Computed values

r2SCAN predicts that Mn4FeGe (space group C2/m) has an average surface energy of the equilibrium crystal shape of 1.607 J/m², a particle flatness (Wulff model) of 1.09, an elongation of the equilibrium crystal habit of 1.07 and an E_form (5 nm NP) of 0.089 eV per atom. PBEsol gives zircon-type NbBO4 an average surface energy of the equilibrium crystal shape of 0.98 J/m², a particle flatness (Wulff model) of 1.45, an elongation of the equilibrium crystal habit of 1, a degree of sphericity of the equilibrium crystal habit of 0.89 and an E_form (5 nm NP) of -2.599 eV per atom. r2SCAN+rVV10 predicts that GaAg6Mg2 (space group P-62m, No. 189) has an average surface energy of the equilibrium crystal shape of 1.16 J/m², a largest {hkl} Wulff area fraction of 35 %, a particle flatness (Wulff model) of 1.092, an elongation of the equilibrium crystal habit of 1, a degree of sphericity of the equilibrium crystal habit of 0.97 and an E_form (5 nm NP) of 0.077 eV per atom. r2SCAN predicts that NbTi5C3 (space group C2/m, No. 12) has an average surface energy of the equilibrium crystal shape of 2.09 J/m², a particle flatness (Wulff model) of 1.25, an elongation of the equilibrium crystal habit of 1.02, a degree of sphericity of the equilibrium crystal habit of 0.87 and an E_form (5 nm NP) of -0.449 eV per atom. r2SCAN+rVV10 gives Ce4Te3S4 (space group C2, No. 5) an average surface energy of the equilibrium crystal shape of 0.665 J/m², a largest {hkl} Wulff area fraction of 28 %, a particle flatness (Wulff model) of 1.06, an elongation of the equilibrium crystal habit of 1.11, a degree of sphericity of the equilibrium crystal habit of 0.93 and an E_form (5 nm NP) of -1.839 eV per atom. r2SCAN predicts that InZr3N (space group Pm-3m, No. 221) has an average surface energy of the equilibrium crystal shape of 1.569 J/m², a largest {hkl} Wulff area fraction of 51 %, a particle flatness (Wulff model) of 1, an elongation of the equilibrium crystal habit of 1, a degree of sphericity of the equilibrium crystal habit of 0.94 and an E_form (5 nm NP) of -0.733 eV per atom. r2SCAN+rVV10 predicts that kesterite SnHgCu2S4 has an average surface energy of the equilibrium crystal shape of 0.59 J/m², a largest {hkl} Wulff area fraction of 34 %, a particle flatness (Wulff model) of 1, an elongation of the equilibrium crystal habit of 1.07, a degree of sphericity of the equilibrium crystal habit of 0.96 and an E_form (5 nm NP) of -0.287 eV per atom. r2SCAN predicts that Y3Ge4 (space group Cmcm, No. 63) has an average surface energy of the equilibrium crystal shape of 1.03 J/m², a largest {hkl} Wulff area fraction of 23 %, a particle flatness (Wulff model) of 1.047, an elongation of the equilibrium crystal habit of 1.04, a degree of sphericity of the equilibrium crystal habit of 0.95 and an E_form (5 nm NP) of -0.689 eV per atom. r2SCAN+rVV10 gives Ag2GeTeS2 (space group Cmc21) an average surface energy of the equilibrium crystal shape of 0.38 J/m², a largest {hkl} Wulff area fraction of 24 % and a particle flatness (Wulff model) of 1.044. PBEsol predicts that GaNiZr (space group P-62m, No. 189) has an average surface energy of the equilibrium crystal shape of 2.06 J/m², a particle flatness (Wulff model) of 1.1, an elongation of the equilibrium crystal habit of 1, a degree of sphericity of the equilibrium crystal habit of 0.96 and an E_form (5 nm NP) of -0.457 eV per atom. r2SCAN predicts that VTi2C3 (space group P-3m1, No. 164) has an average surface energy of the equilibrium crystal shape of 1.542 J/m², a largest {hkl} Wulff area fraction of 100 %, a particle flatness (Wulff model) of 1, an elongation of the equilibrium crystal habit of 1, a degree of sphericity of the equilibrium crystal habit of 0.81 and an E_form (5 nm NP) of -0.702 eV per atom. r2SCAN gives Zr3Sn (space group Pm-3m) an average surface energy of the equilibrium crystal shape of 1.516 J/m², a particle flatness (Wulff model) of 1, an elongation of the equilibrium crystal habit of 1, a degree of sphericity of the equilibrium crystal habit of 0.94 and an E_form (5 nm NP) of -0.124 eV per atom. r2SCAN gives Pd13Ge2 (space group C2/m, No. 12) an average surface energy of the equilibrium crystal shape of 1.45 J/m², a largest {hkl} Wulff area fraction of 25 %, a particle flatness (Wulff model) of 1.01, an elongation of the equilibrium crystal habit of 1.01, a degree of sphericity of the equilibrium crystal habit of 0.95 and an E_form (5 nm NP) of -0.040 eV per atom. PBEsol gives NiAs-type TiSb (space group P63/mmc, No. 194) (face: (0 0 1)) (remark: with most of the surface rearranged) an average surface energy of the equilibrium crystal shape of 1.20 J/m², a largest {hkl} Wulff area fraction of 54 %, a particle flatness (Wulff model) of 1, an elongation of the equilibrium crystal habit of 1.21, a degree of sphericity of the equilibrium crystal habit of 0.95 and an E_form (5 nm NP) of -0.303 eV per atom. r2SCAN predicts that ZrScP (space group Pnma, No. 62) has an average surface energy of the equilibrium crystal shape of 1.433 J/m², a largest {hkl} Wulff area fraction of 27 %, a particle flatness (Wulff model) of 1.1, an elongation of the equilibrium crystal habit of 1.05, a degree of sphericity of the equilibrium crystal habit of 0.96 and an E_form (5 nm NP) of -0.950 eV per atom. r2SCAN+rVV10 predicts that Sc2GeTe4 (space group C2/m, No. 12) has an average surface energy of the equilibrium crystal shape of 0.39 J/m², a largest {hkl} Wulff area fraction of 36 %, a particle flatness (Wulff model) of 1.369, an elongation of the equilibrium crystal habit of 1.34, a degree of sphericity of the equilibrium crystal habit of 0.85 and an E_form (5 nm NP) of -0.900 eV per atom. r2SCAN predicts that In4GeSb2Te (space group I-4, No. 82) has an average surface energy of the equilibrium crystal shape of 0.48 J/m², a largest {hkl} Wulff area fraction of 63 %, a particle flatness (Wulff model) of 1.028, an elongation of the equilibrium crystal habit of 1, a degree of sphericity of the equilibrium crystal habit of 0.93 and an E_form (5 nm NP) of -0.114 eV per atom. r2SCAN gives Sc4SeS4 (space group I4/m, No. 87) an average surface energy of the equilibrium crystal shape of 0.58 J/m², a largest {hkl} Wulff area fraction of 62 %, a particle flatness (Wulff model) of 1.219, an elongation of the equilibrium crystal habit of 1, a degree of sphericity of the equilibrium crystal habit of 0.80 and an E_form (5 nm NP) of -2.044 eV per atom. PBEsol predicts that Ga2Fe2Y2C (space group C2/m, No. 12) has an average surface energy of the equilibrium crystal shape of 1.66 J/m², a largest {hkl} Wulff area fraction of 24 %, a particle flatness (Wulff model) of 1.418, an elongation of the equilibrium crystal habit of 1.03, a degree of sphericity of the equilibrium crystal habit of 0.91 and an E_form (5 nm NP) of -0.294 eV per atom. r2SCAN gives FeNi5Al2 (space group P4/mmm) an average surface energy of the equilibrium crystal shape of 2.15 J/m², a particle flatness (Wulff model) of 1.04, an elongation of the equilibrium crystal habit of 1, a degree of sphericity of the equilibrium crystal habit of 0.93 and an E_form (5 nm NP) of -0.183 eV per atom. r2SCAN predicts that chalcopyrite CuTlS2 (face: (0 0 1)) has an average surface energy of the equilibrium crystal shape of 0.41 J/m², a particle flatness (Wulff model) of 1.01, an elongation of the equilibrium crystal habit of 1, a degree of sphericity of the equilibrium crystal habit of 0.98, an E_form (5 nm NP) of -0.251 eV per atom and an area fraction of {001} facets in the Wulff shape of 3.7 %. r2SCAN gives Zr2Ba3O7 (space group I4/mmm, No. 139) an average surface energy of the equilibrium crystal shape of 0.87 J/m², a largest {hkl} Wulff area fraction of 44 %, a particle flatness (Wulff model) of 1.63, an elongation of the equilibrium crystal habit of 1, a degree of sphericity of the equilibrium crystal habit of 0.86 and an E_form (5 nm NP) of -3.351 eV per atom. PBEsol gives InAg3Sr2 (space group Cm, No. 8) an average surface energy of the equilibrium crystal shape of 0.667 J/m², a largest {hkl} Wulff area fraction of 20 %, a particle flatness (Wulff model) of 1.12, an elongation of the equilibrium crystal habit of 1.15, a degree of sphericity of the equilibrium crystal habit of 0.93 and an E_form (5 nm NP) of -0.180 eV per atom. r2SCAN+rVV10 gives BiMgCa (space group P4/nmm, No. 129) an average surface energy of the equilibrium crystal shape of 0.45 J/m², a largest {hkl} Wulff area fraction of 61 %, a particle flatness (Wulff model) of 1.071, an elongation of the equilibrium crystal habit of 1, a degree of sphericity of the equilibrium crystal habit of 0.92 and an E_form (5 nm NP) of -0.479 eV per atom.